PET-OMAD-S+D3(BJ) (machine-learned potential) run on Sn4S7Se (P3m1), As substituting for S (site 7 of 7), 1 in 21 finished: substitution energy E_sub = 1.72 eV
DFT-r2SCAN run on HfZr3O8 (hafnium zirconium oxide) (I-42m, no. 121), Y substitutional on Zr (site 1 of 2), 1 out of 12 finished: substitution energy E_sub = 2.58 eV
MACE-MPA-0+D3(BJ) (machine-learned potential) run on MgZnO2 (magnesium zinc oxide) (P3m1, no. 156), Cu substitutional on Zn (site 2 of 2), 1 out of 8 finished: substitution energy E_sub = 2.26 eV
DFT (LDA) run on AsB2GaSb2 (P3m1, no. 156), Zn substitutional on B (next to 3 As and 1 Sb), 1 out of 8 (remark: doubtful: it includes the strain energy of another functional's geometry) finished: substitution energy E_sub = -1.84 eV
DFT-PBE run on intermetallic TaNbCo4 (F-43m, no. 216), Al substitutional on Co, 1 out of 16 finished: substitution energy E_sub = -0.81 eV
SevenNet-l3i5 (machine-learned potential) run on HgZn5SeTe5 (P3m1), Ga substituting for Zn (site 2 of 5), 1 in 15 finished: substitution energy E_sub = 0.36 eV
LAK run on pyrochlore indium germanate, Mg substitutional on In, 1 out of 8 (remark: doubtful: it includes the strain energy of another functional's geometry) finished: substitution energy E_sub = -0.16 eV
DFT (LDA) run on InAlSb2 (indium aluminum antimonide) (R3m, no. 160), Mg substitutional on In, 1 out of 7 (remark: doubtful: it includes the strain energy of another functional's geometry) finished: substitution energy E_sub = 0.01 eV
DFT (LDA) run on hexagonal silver(I) oxide, Hg substitutional on Ag, 1 out of 18 (remark: doubtful: it includes the strain energy of another functional's geometry) finished: substitution energy E_sub = -0.93 eV
PBE+D3(BJ) run on 2H-tin disulfide, In substitutional on Sn, 1 out of 9 finished: substitution energy E_sub = 0.78 eV
DFT (LDA) run on Zn6S2Se3Te (P3m1), As substituting for Se (site 1 of 3), 1 in 9 (remark: doubtful: it includes the strain energy of another functional's geometry) finished: substitution energy E_sub = 1.79 eV
PET-MAD-S 1.6 (machine-learned potential) run on Ge7Si (Amm2, no. 38), Sb substitutional on Si, 1 out of 4 finished: substitution energy E_sub = 0.65 eV
DFT-PBE run on Sn2PtSe6 (tin platinum selenide) (P-3m1, no. 164), Hf substitutional on Sn, 1 out of 8 (remark: doubtful: it includes the strain energy of another functional's geometry) finished: substitution energy E_sub = -2.86 eV
DFT-PBEsol run on gold(I) bromide, S substitutional on Br in a sheet, 1 out of 18 finished: substitution energy E_sub = 0.97 eV
AM05 run on galaxite (manganese aluminate), Fe substitutional on Mn, 1 out of 8 (remark: doubtful: it includes the strain energy of another functional's geometry) finished: substitution energy E_sub = 1.21 eV
DFT-PBEsol run on In2PSb (R3m, no. 160), Cd substitutional on In (next to 1 P and 3 Sb), 1 out of 14 finished: substitution energy E_sub = 0.41 eV
DFT-PBE run on orthorhombic BTO, Fe substitutional on Ti, +0.5% biaxial strain in the (001) plane, 1/6 doping finished: substitution energy E_sub = 6.34 eV
DFT-PBE run on GeSi4 (Cm, no. 8), Sb substitutional on Si (site 1 of 8), 1 out of 24 finished: substitution energy E_sub = 1.08 eV
revTPSS run on D019 Ni3Sn, Pb substitutional on Sn, 1 out of 6 (remark: doubtful: it includes the strain energy of another functional's geometry) finished: substitution energy E_sub = 1.49 eV
DFT (LDA) run on C8Si5Zr3 (P-4, no. 81), Al substitutional on Si (site 4 of 4), 1 out of 10 finished: substitution energy E_sub = 0.21 eV
DFT (LDA) run on Cs2ReCl6 (Fm-3m), Se substituting for Cl, 1 in 24 (remark: doubtful: it includes the strain energy of another functional's geometry) finished: substitution energy E_sub = 2.09 eV
DFT-PBEsol run on Al2NP (R3m, no. 160), Ge substitutional on P, 1 out of 7 (remark: doubtful: it includes the strain energy of another functional's geometry) finished: substitution energy E_sub = 2.10 eV
PET-OMat-S (machine-learned potential) run on intermetallic SrAl4 (I4/mmm, no. 139), La substitutional on Sr, 1 out of 5 finished: substitution energy E_sub = -0.62 eV
DFT-PBEsol run on TiNbAlC (titanium niobium aluminum carbide) (P-3m1, no. 164), Mo substitutional on Ti, 1 out of 8 (remark: doubtful) finished: substitution energy E_sub = 0.63 eV